Relaxed structures from a DFT study of these cases:
- an N dangling bond (backed by three Ga) with O in place of the N near the interface of Si3N4 on the polar faces of Al0.25Ga0.75N
- an N dangling bond (backed by three Ga) near the interface of Si3N4 on the polar faces of Al0.25Ga0.75N

They can include metastable forms and reference structures, such as a clean host or a free molecule. Learned potentials proposed many of the starting structures, and made any amorphous part.

A periodic cell (Al20Ga55H20N145OSi50), relaxed in r2SCAN:
291
Lattice="11.4786 0 0 -0.4415 11.4701 0 -0.3003 -0.2072 23.7841" pbc="T T T"
H 7.33 10.278 -0.001
N 10.199 1.199 0.47
N 0.037 6.626 0.544
N 9.176 4.422 0.685
N 6.997 1.971 0.78
N 3.834 2.712 0.834
N 0.752 3.519 0.839
N 6.102 5.03 0.769
N 2.136 8.888 0.828
N 10.555 9.66 0.804
N 4.309 11.074 0.771
N 1.636 0.407 0.936
N 3.104 5.8 0.941
N 5.266 8.023 0.887
O 8.317 7.327 1.026
N 7.487 10.394 0.99
Ga 8.747 2.491 1.239
Al 0.408 1.673 1.348
Ga 10.135 7.842 1.311
Al 9.259 10.962 1.305
Ga 6.548 0.259 1.405
Ga 3.361 0.886 1.43
Ga 5.692 3.179 1.393
Ga 10.956 4.866 1.405
Al 4.766 6.26 1.447
Ga 1.793 7.043 1.373
Al 0.842 10.175 1.398
Ga 2.581 4.093 1.456
Ga 7.835 5.548 1.469
Ga 7.007 8.605 1.499
Ga 3.916 9.32 1.48
N 8.795 2.507 3.247
N 9.235 10.93 3.222
N 0.363 1.747 3.264
N 10.968 4.837 3.314
N 10.109 7.834 3.276
N 0.865 10.066 3.31
N 6.534 0.194 3.355
N 3.494 0.945 3.376
N 5.665 3.311 3.351
N 2.579 4.05 3.403
N 7.825 5.529 3.382
N 4.828 6.319 3.366
N 1.74 7.104 3.367
N 6.953 8.601 3.418
N 3.904 9.31 3.405
Ga 1.687 0.436 3.912
Ga 10.103 1.233 3.936
Ga 7.002 2.002 3.922
Al 3.045 5.822 3.923
Ga 10.552 9.639 3.92
Ga 3.905 2.744 3.983
Ga 0.809 3.509 3.965
Ga 9.208 4.273 3.957
Al 6.086 5.044 3.977
Ga -0.03 6.603 3.987
Ga 8.336 7.335 3.956
Al 5.225 8.07 4.001
Al 2.143 8.849 3.987
Ga 7.46 10.42 3.953
Ga 4.35 11.134 4.021
N 3.001 5.838 5.847
N 1.696 0.453 5.886
N 10.1 1.22 5.889
N 6.991 1.949 5.895
N 3.898 2.743 5.926
N 0.778 3.537 5.918
N 9.256 4.292 5.903
N 6.106 5.035 5.859
N -0.028 6.552 5.938
N 8.339 7.354 5.899
N 5.197 8.123 5.882
N 2.168 8.846 5.889
N 10.54 9.644 5.872
N 7.426 10.446 5.907
N 4.373 11.122 5.974
Al 6.551 0.204 6.524
Ga 8.764 2.49 6.511
Ga 5.672 3.25 6.532
Ga 2.573 4.045 6.522
Al 10.986 4.796 6.521
Ga 7.876 5.553 6.492
Ga 4.776 6.315 6.516
Al 1.724 7.09 6.489
Ga 10.114 7.867 6.526
Ga 6.981 8.636 6.497
Al 3.898 9.359 6.517
Ga 0.835 10.138 6.544
Ga 9.214 10.908 6.535
Ga 3.456 0.956 6.558
Ga 0.388 1.73 6.555
N 6.539 0.21 8.428
N 10.994 4.786 8.417
N 7.829 5.549 8.428
N 1.728 7.092 8.378
N 6.947 8.62 8.442
N 3.924 9.324 8.407
N 3.424 0.996 8.521
N 0.42 1.695 8.527
N 8.759 2.497 8.453
N 5.633 3.278 8.49
N 2.613 4.002 8.482
N 4.829 6.311 8.474
N 10.108 7.906 8.468
N 0.848 10.186 8.518
N 9.214 10.909 8.488
Ga 9.201 4.307 9.027
Al 6.109 5.028 9.048
Ga -0.037 6.599 9.026
Ga 8.317 7.355 9.013
Al 5.224 8.086 9.027
Ga 10.089 1.23 9.108
Ga 6.982 1.992 9.091
Al 3.9 2.752 9.102
Ga 0.843 3.513 9.133
Ga 3.022 5.811 9.09
Ga 2.156 8.853 9.111
Ga 7.43 10.403 9.081
Ga 4.312 11.129 9.062
Al 1.72 0.448 9.167
Ga 10.561 9.688 9.187
N 6.129 4.999 10.943
N -0.017 6.64 10.949
N 8.344 7.379 10.921
N 5.211 8.085 10.914
N 3.902 2.762 11.002
N 9.194 4.311 10.951
N 2.965 5.84 11.037
N 7.431 10.409 11.043
N 4.264 11.046 11.003
N 1.687 0.451 11.092
N 10.069 1.293 11.053
N 7.04 1.978 11.063
N 0.818 3.493 11.132
N 2.18 8.804 11.08
N 10.558 9.752 11.207
Ga 10.967 4.865 11.529
Ga 6.465 0.165 11.59
Al 8.787 2.577 11.58
Ga 5.67 3.227 11.631
Ga 7.861 5.619 11.583
Ga 4.784 6.271 11.556
Ga 10.098 7.898 11.603
Ga 6.983 8.594 11.563
Al 3.928 9.266 11.606
Ga 3.476 0.966 11.71
Al 0.353 1.704 11.654
Al 1.669 7.069 11.678
Ga 2.603 4.056 11.784
Ga 9.131 11.023 11.756
Ga 0.943 10.115 11.869
H 0.229 1.509 13.232
H 3.715 1.121 13.287
N 6.092 0.011 13.422
N 8.942 2.947 13.386
N 10.791 5.204 13.456
N 8.072 5.772 13.499
N 5.005 6.113 13.454
N 9.989 7.82 13.497
N 6.977 8.284 13.451
N 1.39 7.154 13.551
N 4.054 8.696 13.556
N 5.572 3.145 13.727
N 2.947 4.28 13.659
N 9.021 -0.002 13.803
N 1.568 9.834 13.818
H 6.544 3.397 13.943
H -0.019 4.537 13.876
Si 9.145 4.568 13.937
H 4.258 9.631 13.949
Si 8.392 7.418 14.01
Si 5.486 7.622 14.045
Si -0.218 6.845 14.121
Si 4.55 4.66 14.213
H 0.44 2.655 14.301
Si 2.379 8.347 14.318
Si 5.604 1.346 14.449
H 9.319 10.973 14.356
Si 6.955 11.185 14.486
Si 8.838 1.724 14.567
N 0.546 3.394 15.009
N 7.258 1.388 15.145
Si 2.167 3.905 15.124
Si 0.89 10.607 15.113
N 1.521 0.81 15.38
N 10.664 10.652 15.538
N 9.196 4.324 15.605
N 3.365 2.745 15.71
N 8.46 7.86 15.718
N 4.655 0.471 15.77
N 10.091 1.841 15.772
N 5.684 7.66 15.757
N 6.585 10.18 15.79
N 4.703 4.844 15.945
N -0.39 6.798 15.875
Si 10.611 3.463 16.034
N 2.803 8.052 16.008
Si -0.104 0.813 16.14
Si 3.019 1.184 16.145
H 9.029 5.116 16.211
N 1.943 5.26 16.251
Si 7.032 8.592 16.3
Si 4.534 3.354 16.84
Si 9.799 7.591 16.759
Si 4.366 7.935 16.75
N 1.278 10.027 16.754
Si 5.264 10.87 16.779
H 6.421 2.076 16.925
Si 0.493 5.76 17.013
Si 3.438 5.403 17.056
Si -0.373 10.204 17.16
N 4.24 9.582 17.387
N 11.066 4.218 17.474
Si 2.504 9.171 17.455
N 5.695 2.377 17.582
H 6.801 6.07 17.73
N 2.593 1.36 17.794
N 10.293 8.923 17.804
N -0.148 0.325 17.866
N 6.85 0.13 18.029
N 9.391 6.445 17.956
N 4.049 6.71 17.955
N 7.082 8.772 18.013
N 3.49 4.013 18.057
H 2.035 0.624 18.199
H 8.743 2.149 18.498
N 0.599 6.753 18.451
Si 7.924 6.013 18.679
Si 7.369 10.368 18.733
Si 2.664 2.743 18.795
Si 10.055 3.898 18.914
Si 5.916 1.286 19.008
N 9.636 2.216 18.981
N 8.35 4.442 19.207
Si 10.559 6.524 19.241
N 2.102 8.857 19.193
Si 10.355 0.695 19.278
N 8.972 10.682 19.362
Si 10.1 9.303 19.511
Si 6.5 8.137 19.584
Si 4.271 6.29 19.679
N 4.972 -0.047 19.806
N 1.287 3.037 19.822
Si 1.601 7.276 19.799
N 10.923 4.986 19.942
N 3.795 2.32 19.993
N 5.421 4.915 20.026
N 2.562 5.869 20.134
N 7.497 6.883 20.135
N 4.889 7.936 20.127
N 6.391 2.487 20.232
N 9.893 7.78 20.192
N 6.631 9.772 20.171
Si 7.106 4.052 20.3
N 2.136 0.328 20.366
Si 1.712 10.073 20.437
Si 1.12 4.662 20.471
N -0.032 9.899 20.458
Si 4.888 3.383 20.615
Si 3.768 0.755 20.651
Si 4.78 9.752 20.655
Si 1.122 1.606 20.908
N 10.981 0.95 20.998
H -0.392 10.709 20.978
N 0.705 7.378 21.424
Si 8.688 7.409 21.371
H 0.161 8.241 21.381
N 3.135 9.887 21.529
Si 7.264 10.133 21.762
N 8.351 0.328 21.999
N 7.348 4.327 22.039
N 0.775 4.837 22.188
N 9.546 6.048 22.234
N 8.24 8.822 22.175
N 4.068 0.949 22.332
H 7.545 0.882 22.311
N 4.51 3.656 22.276
N 5.53 10.168 22.256
Si 9.8 1.275 22.366
N 1.665 2.304 22.396
N 10.104 3.053 22.386
H 5.467 6.149 22.398
Si -0.165 6.248 22.501
Si 8.955 4.427 22.693
Si 5.769 4.761 22.796
Si 4.048 10.835 22.805
Si 3.421 2.42 22.896
Si 0.369 3.358 22.899
H 4.982 7.865 23.649
H 1.908 8.656 23.59
H 10.181 9.435 23.563

A periodic cell (Al20Ga55H20N145OSi50, charge +1, net moment 1 μB), relaxed in r2SCAN:
291
Lattice="11.4786 0 0 -0.4415 11.4701 0 -0.3003 -0.2072 23.7841" pbc="T T T"
H 7.334 10.267 0.002
N 10.199 1.2 0.469
N 0.038 6.627 0.546
N 9.176 4.423 0.686
N 6.996 1.971 0.778
N 3.835 2.712 0.837
N 0.753 3.519 0.84
N 6.101 5.03 0.772
N 2.137 8.888 0.831
N 10.556 9.659 0.806
N 4.307 11.076 0.771
N 1.636 0.407 0.934
N 3.104 5.799 0.941
N 5.266 8.023 0.891
O 8.317 7.326 1.027
N 7.487 10.392 0.992
Ga 8.745 2.491 1.242
Al 0.409 1.672 1.35
Ga 10.135 7.842 1.315
Al 9.259 10.96 1.307
Ga 6.549 0.258 1.406
Ga 3.359 0.886 1.435
Ga 5.693 3.177 1.398
Ga 10.956 4.865 1.408
Ga 1.795 7.043 1.377
Al 0.843 10.175 1.399
Ga 2.582 4.093 1.461
Ga 7.835 5.548 1.473
Al 4.765 6.26 1.452
Ga 7.007 8.603 1.504
Ga 3.916 9.32 1.482
N 8.794 2.504 3.249
N 9.234 10.928 3.224
N 0.363 1.745 3.267
N 10.968 4.835 3.317
N 10.109 7.831 3.279
N 0.866 10.065 3.312
N 6.534 0.192 3.357
N 3.493 0.944 3.38
N 5.664 3.308 3.355
N 2.579 4.047 3.407
N 7.824 5.526 3.386
N 4.827 6.316 3.371
N 1.74 7.101 3.371
N 6.953 8.598 3.423
N 3.904 9.308 3.408
Ga 1.686 0.433 3.913
Ga 10.102 1.23 3.936
Ga 7.001 1.998 3.924
Al 3.045 5.819 3.926
Ga 10.552 9.637 3.92
Ga 3.905 2.741 3.986
Ga 0.808 3.506 3.966
Ga 9.207 4.271 3.958
Al 6.085 5.042 3.98
Ga -0.029 6.601 3.989
Ga 8.336 7.332 3.958
Al 5.224 8.067 4.003
Al 2.143 8.846 3.988
Ga 7.46 10.417 3.953
Ga 4.35 11.132 4.022
N 1.695 0.448 5.889
N 10.1 1.216 5.89
N 6.99 1.945 5.899
N 3.897 2.738 5.931
N 0.778 3.532 5.923
N 9.255 4.287 5.906
N 6.105 5.03 5.865
N 3 5.832 5.853
N -0.028 6.548 5.942
N 8.338 7.349 5.902
N 5.195 8.118 5.887
N 2.168 8.841 5.893
N 10.539 9.639 5.874
N 7.425 10.442 5.91
N 4.372 11.117 5.978
Al 6.551 0.199 6.521
Ga 8.764 2.486 6.509
Ga 5.672 3.245 6.531
Ga 2.572 4.039 6.52
Al 10.985 4.791 6.52
Ga 7.876 5.548 6.491
Ga 4.775 6.31 6.515
Al 1.723 7.085 6.489
Ga 10.114 7.862 6.523
Ga 6.981 8.631 6.495
Al 3.897 9.354 6.516
Ga 0.834 10.133 6.541
Ga 9.213 10.904 6.531
Ga 3.455 0.95 6.556
Ga 0.387 1.725 6.553
N 6.538 0.203 8.43
N 10.993 4.78 8.42
N 7.827 5.543 8.431
N 1.728 7.083 8.385
N 6.946 8.613 8.444
N 3.923 9.317 8.411
N 3.423 0.988 8.525
N 0.419 1.689 8.53
N 8.759 2.49 8.455
N 5.633 3.271 8.496
N 2.612 3.994 8.49
N 4.826 6.304 8.482
N 10.107 7.899 8.469
N 0.848 10.18 8.52
N 9.214 10.904 8.488
Ga 9.199 4.301 9.022
Al 6.109 5.022 9.044
Ga -0.04 6.593 9.023
Ga 8.316 7.349 9.007
Al 5.223 8.08 9.023
Ga 10.089 1.223 9.105
Ga 6.984 1.984 9.083
Al 3.9 2.741 9.094
Ga 0.839 3.505 9.123
Ga 3.021 5.802 9.086
Ga 2.154 8.847 9.106
Ga 7.431 10.396 9.073
Ga 4.311 11.122 9.056
Al 1.718 0.441 9.164
Ga 10.56 9.681 9.178
N 6.128 4.994 10.948
N 8.341 7.373 10.921
N 5.208 8.075 10.916
N 3.905 2.749 11.008
N 9.192 4.304 10.95
N -0.019 6.634 10.95
N 7.433 10.4 11.04
N 4.264 11.037 11.004
N 1.685 0.443 11.096
N 10.07 1.287 11.055
N 7.04 1.969 11.063
N 0.818 3.488 11.138
N 2.965 5.823 11.056
N 2.177 8.792 11.081
N 10.557 9.743 11.203
Ga 10.96 4.861 11.522
Ga 4.788 6.266 11.548
Ga 6.468 0.153 11.579
Al 8.787 2.571 11.575
Ga 5.677 3.22 11.609
Ga 7.865 5.615 11.576
Ga 10.094 7.893 11.596
Ga 6.983 8.589 11.555
Al 3.925 9.257 11.599
Ga 3.475 0.944 11.707
Al 0.35 1.697 11.654
Ga 2.607 4.031 11.741
Al 1.664 7.062 11.675
Ga 9.133 11.014 11.744
Ga 0.936 10.105 11.857
H 0.234 1.536 13.238
H 3.715 1.116 13.285
N 6.109 0.002 13.416
N 8.931 2.944 13.386
N 6.969 8.281 13.448
N 10.772 5.203 13.452
N 8.054 5.77 13.501
N 4.985 6.111 13.463
N 9.983 7.815 13.494
N 1.399 7.119 13.56
N 4.047 8.689 13.557
N 5.587 3.138 13.75
N 2.988 4.244 13.699
N 9.034 -0.009 13.8
N 1.553 9.809 13.818
H 6.571 3.377 13.932
H -0.042 4.535 13.867
Si 9.13 4.565 13.936
H 4.248 9.626 13.946
Si 8.386 7.417 14.01
Si 5.48 7.633 14.048
Si -0.23 6.838 14.122
Si 4.621 4.655 14.245
H 0.446 2.677 14.299
Si 2.376 8.336 14.324
Si 5.644 1.334 14.438
H 9.335 10.967 14.35
Si 6.972 11.169 14.479
Si 8.85 1.714 14.559
N 0.534 3.419 15.01
N 7.275 1.375 15.146
Si 0.886 10.599 15.109
Si 2.123 3.959 15.176
N 1.528 0.809 15.362
N 10.665 10.659 15.538
N 9.18 4.327 15.608
N 3.318 2.8 15.729
N 8.456 7.862 15.717
N 4.66 0.509 15.753
N 10.099 1.848 15.765
N 5.681 7.661 15.758
N 6.582 10.179 15.788
N -0.395 6.805 15.875
Si 10.594 3.474 16.041
N 4.731 4.852 15.964
N 2.802 8.05 16.013
Si -0.104 0.816 16.136
Si 3.024 1.185 16.112
H 9.012 5.124 16.209
N 1.945 5.298 16.268
Si 7.03 8.592 16.305
N 1.277 10.032 16.75
Si 9.793 7.599 16.763
Si 4.368 7.952 16.753
Si 5.271 10.885 16.777
H 6.437 2.084 16.929
Si 4.565 3.376 16.861
Si 0.477 5.781 17.027
Si 3.448 5.428 17.07
Si -0.372 10.21 17.162
N 4.233 9.604 17.371
N 11.068 4.23 17.473
Si 2.5 9.179 17.46
N 5.702 2.379 17.579
H 6.805 6.073 17.728
N 2.598 1.381 17.764
N 10.29 8.931 17.803
N -0.134 0.336 17.863
N 6.849 0.139 18.026
N 3.488 4.015 18.042
N 9.392 6.452 17.96
N 4.062 6.726 17.962
N 7.077 8.778 18.015
H 1.954 0.679 18.108
H 8.735 2.158 18.517
N 0.594 6.768 18.456
Si 7.924 6.018 18.682
Si 7.369 10.376 18.734
Si 2.666 2.743 18.801
Si 10.055 3.906 18.918
Si 5.914 1.287 19.021
N 9.643 2.224 18.97
N 8.353 4.447 19.209
N 2.105 8.863 19.189
Si 10.359 0.704 19.279
Si 10.556 6.534 19.252
N 8.974 10.694 19.352
Si 10.098 9.311 19.513
Si 6.504 8.145 19.592
Si 4.278 6.303 19.694
N 4.975 -0.046 19.804
N 1.296 3.043 19.819
Si 1.601 7.284 19.804
N 10.928 4.992 19.942
N 3.819 2.317 19.969
N 5.418 4.917 20.015
N 2.564 5.873 20.123
N 7.496 6.887 20.137
N 4.891 7.946 20.133
N 6.4 2.492 20.231
N 9.888 7.79 20.196
N 6.635 9.78 20.172
N 2.138 0.341 20.343
Si 7.114 4.056 20.306
Si 1.713 10.084 20.43
Si 1.122 4.668 20.477
N -0.03 9.907 20.452
Si 3.769 0.754 20.649
Si 4.894 3.385 20.619
Si 4.781 9.758 20.66
Si 1.122 1.609 20.909
N 10.983 0.955 20.994
H -0.391 10.715 20.976
N 0.705 7.381 21.42
Si 8.687 7.414 21.379
H 0.165 8.246 21.382
N 3.132 9.901 21.522
Si 7.263 10.142 21.768
N 8.351 0.335 21.996
N 7.347 4.333 22.04
N 0.777 4.841 22.189
N 9.547 6.051 22.233
N 8.236 8.828 22.177
H 7.547 0.887 22.319
N 4.066 0.956 22.326
N 4.508 3.658 22.273
N 5.527 10.176 22.255
Si 9.799 1.279 22.373
N 1.666 2.309 22.392
N 10.106 3.056 22.384
H 5.462 6.147 22.396
Si -0.164 6.251 22.508
Si 8.956 4.43 22.697
Si 5.767 4.763 22.804
Si 4.046 10.842 22.809
Si 3.42 2.423 22.902
Si 0.369 3.361 22.902
H 1.908 8.655 23.593
H 10.182 9.435 23.566
H 4.983 7.862 23.653

A periodic cell (Al20Ga55H20N145OSi50), relaxed in HSE06:
291
Lattice="11.4786 0 0 -0.4415 11.4701 0 -0.3003 -0.2072 23.7841" pbc="T T T"
H 7.366 10.262 0.001
N 10.201 1.2 0.47
N 0.035 6.627 0.539
N 9.176 4.423 0.683
N 7 1.97 0.799
N 3.835 2.711 0.831
N 0.755 3.52 0.837
N 6.102 5.029 0.767
N 2.135 8.889 0.838
N 10.557 9.66 0.815
N 4.311 11.068 0.764
N 5.268 8.021 0.897
N 1.638 0.405 0.951
N 3.103 5.801 0.961
O 8.319 7.327 1.043
N 7.493 10.389 0.993
Ga 8.751 2.491 1.241
Ga 10.137 7.842 1.319
Al 9.263 10.962 1.316
Ga 6.553 0.252 1.402
Ga 3.366 0.884 1.429
Al 0.411 1.673 1.351
Ga 5.692 3.179 1.394
Ga 10.957 4.865 1.4
Ga 1.79 7.044 1.376
Al 0.842 10.176 1.413
Ga 2.583 4.089 1.459
Ga 7.834 5.546 1.469
Al 4.767 6.257 1.455
Ga 7.007 8.603 1.51
Ga 3.916 9.318 1.483
N 8.799 2.506 3.249
N 9.236 10.929 3.231
N 0.364 1.748 3.268
N 10.968 4.838 3.311
N 10.109 7.832 3.283
N 0.866 10.065 3.321
N 6.536 0.191 3.354
N 3.499 0.945 3.376
N 5.665 3.31 3.353
N 2.58 4.046 3.405
N 7.827 5.526 3.383
N 4.831 6.318 3.373
N 1.738 7.104 3.37
N 6.955 8.6 3.426
N 3.905 9.309 3.409
Ga 1.691 0.437 3.91
Ga 10.104 1.233 3.938
Ga 7.003 1.999 3.919
Al 3.045 5.821 3.92
Ga 10.553 9.636 3.925
Ga 3.907 2.744 3.985
Ga 0.808 3.511 3.965
Ga 9.21 4.272 3.958
Al 6.088 5.042 3.981
Ga -0.029 6.6 3.991
Ga 8.336 7.332 3.961
Al 5.225 8.069 4.006
Al 2.146 8.845 3.991
Ga 7.459 10.419 3.957
Ga 4.353 11.133 4.024
N 3.002 5.835 5.847
N 1.698 0.452 5.886
N 10.101 1.219 5.891
N 6.992 1.948 5.894
N 3.898 2.741 5.927
N 0.778 3.536 5.919
N 9.256 4.29 5.904
N 6.108 5.032 5.863
N -0.028 6.551 5.94
N 8.339 7.352 5.903
N 5.198 8.121 5.886
N 2.169 8.845 5.893
N 10.54 9.642 5.877
N 7.427 10.444 5.911
N 4.374 11.121 5.976
Al 6.553 0.203 6.525
Ga 8.764 2.488 6.512
Ga 5.672 3.247 6.532
Ga 2.573 4.043 6.52
Al 10.987 4.793 6.524
Ga 7.877 5.551 6.494
Ga 4.776 6.313 6.514
Al 1.725 7.087 6.489
Ga 10.114 7.865 6.53
Ga 6.981 8.635 6.5
Al 3.9 9.356 6.518
Ga 0.835 10.138 6.543
Ga 9.214 10.907 6.538
Ga 3.457 0.954 6.559
Ga 0.389 1.729 6.555
N 6.54 0.209 8.431
N 10.994 4.784 8.419
N 7.829 5.547 8.431
N 1.728 7.089 8.379
N 6.948 8.619 8.444
N 3.925 9.322 8.409
N 3.426 0.993 8.521
N 0.419 1.694 8.525
N 8.759 2.494 8.453
N 5.634 3.276 8.489
N 2.614 4.001 8.481
N 4.828 6.309 8.473
N 10.107 7.903 8.471
N 0.848 10.184 8.516
N 9.213 10.907 8.491
Ga 9.201 4.304 9.027
Al 6.108 5.026 9.049
Ga -0.037 6.597 9.025
Ga 8.315 7.352 9.015
Al 5.225 8.083 9.027
Ga 10.09 1.228 9.107
Ga 6.983 1.991 9.091
Al 3.899 2.751 9.101
Ga 0.845 3.509 9.13
Ga 3.023 5.809 9.09
Ga 2.156 8.851 9.107
Ga 7.429 10.401 9.083
Ga 4.314 11.126 9.061
Al 1.719 0.446 9.164
Ga 10.561 9.686 9.188
N 6.128 4.996 10.944
N -0.018 6.637 10.949
N 8.342 7.376 10.923
N 5.212 8.08 10.915
N 3.902 2.761 11.001
N 9.196 4.309 10.951
N 2.964 5.838 11.037
N 7.43 10.406 11.047
N 4.266 11.042 11.002
N 1.686 0.447 11.086
N 10.068 1.291 11.05
N 7.038 1.976 11.061
N 0.82 3.493 11.127
N 2.177 8.802 11.076
N 10.557 9.749 11.208
Ga 10.968 4.862 11.528
Ga 6.465 0.163 11.593
Al 0.354 1.704 11.645
Al 8.787 2.575 11.577
Ga 5.668 3.225 11.628
Ga 7.861 5.615 11.582
Ga 4.783 6.267 11.557
Ga 10.097 7.895 11.604
Ga 6.983 8.59 11.565
Al 3.926 9.26 11.6
Ga 3.475 0.961 11.702
Al 1.668 7.068 11.678
Ga 2.603 4.054 11.783
Ga 9.131 11.023 11.753
Ga 0.941 10.113 11.866
H 0.239 1.507 13.224
H 3.702 1.116 13.284
N 6.095 0.026 13.427
N 8.943 2.945 13.383
N 10.794 5.199 13.455
N 8.075 5.766 13.496
N 5.007 6.102 13.455
N 9.983 7.811 13.497
N 6.973 8.274 13.452
N 1.384 7.157 13.55
N 4.051 8.687 13.553
N 5.567 3.139 13.734
N 2.943 4.282 13.66
N 9.019 0.006 13.809
N 1.566 9.834 13.817
H 6.537 3.395 13.947
H -0.021 4.534 13.88
Si 9.151 4.565 13.931
H 4.258 9.619 13.943
Si 8.388 7.408 14.01
Si 5.482 7.613 14.043
Si -0.223 6.841 14.119
Si 4.544 4.654 14.217
H 0.449 2.652 14.314
Si 2.376 8.349 14.315
H 9.316 10.984 14.363
Si 5.611 1.356 14.457
Si 6.955 11.197 14.491
Si 8.842 1.728 14.569
N 0.551 3.394 15.016
Si 2.169 3.913 15.129
Si 0.894 10.608 15.114
N 7.263 1.393 15.152
N 1.526 0.81 15.383
N 10.671 10.659 15.536
N 9.2 4.319 15.598
N 3.365 2.753 15.71
N 8.456 7.856 15.717
N 4.659 0.484 15.771
N 10.1 1.844 15.769
N 5.681 7.66 15.754
N 6.583 10.185 15.789
N 4.692 4.846 15.948
N -0.397 6.795 15.872
Si 10.613 3.465 16.031
N 2.802 8.054 16.007
Si -0.097 0.815 16.139
Si 3.023 1.191 16.146
H 9.029 5.108 16.205
N 1.936 5.262 16.258
Si 7.028 8.594 16.293
Si 4.367 7.94 16.747
Si 4.527 3.357 16.844
Si 9.796 7.589 16.757
N 1.277 10.028 16.752
Si 5.265 10.876 16.776
H 6.408 2.068 16.925
Si 0.481 5.76 17.013
Si 3.431 5.407 17.058
Si -0.372 10.207 17.157
Si 2.504 9.169 17.448
N 4.236 9.587 17.376
N 11.059 4.226 17.473
N 5.684 2.374 17.58
H 6.799 6.079 17.736
N 2.589 1.37 17.791
N 10.291 8.924 17.797
N -0.147 0.325 17.863
N 6.838 0.134 18.028
N 9.393 6.445 17.957
N 4.045 6.715 17.953
N 7.077 8.778 18.009
N 3.491 4.019 18.064
H 2.031 0.635 18.195
N 0.595 6.757 18.447
H 8.741 2.158 18.521
Si 7.927 6.019 18.682
Si 7.363 10.374 18.725
Si 2.669 2.745 18.799
Si 10.056 3.907 18.912
Si 5.901 1.294 19.007
N 9.645 2.225 18.978
N 8.352 4.449 19.213
Si 10.56 6.53 19.242
N 2.104 8.856 19.185
Si 10.359 0.699 19.275
N 8.969 10.688 19.351
Si 10.097 9.308 19.499
Si 6.5 8.142 19.578
Si 4.269 6.295 19.674
N 4.973 -0.046 19.805
N 1.294 3.045 19.826
Si 1.598 7.277 19.789
N 10.927 4.992 19.941
N 3.803 2.313 19.99
N 5.419 4.921 20.035
N 2.559 5.875 20.129
N 7.495 6.888 20.133
N 4.889 7.942 20.119
N 6.39 2.498 20.225
N 9.888 7.788 20.188
N 6.63 9.776 20.164
Si 7.101 4.066 20.3
N 2.134 0.332 20.358
N -0.031 9.904 20.439
Si 1.713 10.076 20.422
Si 1.123 4.672 20.47
Si 4.889 3.382 20.616
Si 4.782 9.759 20.646
Si 3.766 0.746 20.653
Si 1.125 1.613 20.905
N 10.984 0.952 20.997
H -0.388 10.713 20.96
N 0.694 7.374 21.405
Si 8.685 7.415 21.365
H 0.145 8.231 21.353
N 3.138 9.902 21.513
Si 7.264 10.135 21.755
N 8.359 0.324 22.002
N 7.347 4.331 22.038
N 0.773 4.838 22.186
N 9.542 6.05 22.229
N 8.233 8.823 22.171
N 5.531 10.171 22.245
N 4.063 0.948 22.332
H 7.552 0.883 22.295
N 4.511 3.651 22.275
Si 9.806 1.274 22.369
N 1.665 2.306 22.395
N 10.105 3.051 22.391
H 5.457 6.146 22.4
Si -0.173 6.246 22.492
Si 8.955 4.428 22.692
Si 5.767 4.759 22.793
Si 4.051 10.835 22.797
Si 3.42 2.419 22.893
Si 0.367 3.358 22.897
H 1.899 8.666 23.602
H 10.187 9.44 23.577
H 4.986 7.855 23.661
